Calculated properties

crystal; symmetry; method; result
Al3Co3Ta2; P-4m2; DFT (PBEsol); "near-Fermi-level density of states (DOS, window half-width ≈ 0.4 eV) 1.006 states/eV per atom; spin polarization near EF -5.69 %; maximum spin magnetic moment on a single atom 0.565 Bohr magnetons"
Zn3AuPt2Y3; P31m; DFT (PBEsol); near-Fermi-level density of states (DOS, window half-width ≈ 0.4 eV) 0.638 states/eV per atom